Calculated properties

Within r2SCAN molecular dynamics, the recoil ejection of F from the surface of fluorinated α-Al₂O₃(0001), 15.3 F nm⁻² in bridging sites (F recoil of 9.549 eV, one trajectory, polar 25° from the outward normal, azimuth random among open directions, F outermost with 2 bonds to surface Al atoms, 1.37 nm² cell, 0 K) is found to have a mag. moment on the F (atomic spheres, 6.6 fs) of 0.00 μ_B, a mag. moment on the F (atomic spheres, 13.12 fs) of 0.00 μ_B, a mag. moment on the F (atomic spheres, 20.9 fs) of 0.00 μ_B, a mag. moment on the F (atomic spheres, 30.24 fs) of 0.00 μ_B, a mag. moment on the F (atomic spheres, 41.29 fs) of 0.29 μ_B and a mag. moment on the F (atomic spheres, 53.9 fs) of 0.39 μ_B.

Within r2SCAN molecular dynamics, the recoil ejection of F from the surface of (111)-oriented aluminum with 1.2 × 10¹⁴ fluorine atoms/cm² added to its bare surface (single recoil event of 6.61 eV, outermost F knocked outward at 0° to the surface normal, 1 F-Al bond to the substrate, 0.83 nm² supercell at 0 K) (remark: the fragment may still share charge with the slab where its flight was stopped) is found to have a mag. moment on the F (atomic spheres, 6.83 fs) of 0.00 μ_B, a mag. moment on the F (atomic spheres, 14.77 fs) of 0.00 μ_B, a mag. moment on the F (atomic spheres, 22.49 fs) of 0.00 μ_B, a mag. moment on the F (atomic spheres, 33.21 fs) of 0.35 μ_B, a mag. moment on the F (atomic spheres, 45.52 fs) of 0.37 μ_B and a mag. moment on the F (atomic spheres, 56.68 fs) of 0.42 μ_B.

Within r2SCAN molecular dynamics, the recoil ejection of F from the surface of fluorinated wurtzite ZnO(0001), with 5.6 bridging F per nm² (F atom 0.01 Å below the topmost atom, with 3 F-Zn bonds to the surface, 5.553 eV recoil along the outward surface normal, 1.08 nm² cell, 0 K, single trajectory) (remark: the fragment may still share charge with the slab where its flight was stopped) is found to have a mag. moment on the F (atomic spheres, 7.32 fs) of 0.00 μ_B, a mag. moment on the F (atomic spheres, 15.45 fs) of 0.00 μ_B, a mag. moment on the F (atomic spheres, 23.26 fs) of 0.00 μ_B, a mag. moment on the F (atomic spheres, 34.26 fs) of 0.00 μ_B and a mag. moment on the F (atomic spheres, 46.98 fs) of 0.34 μ_B.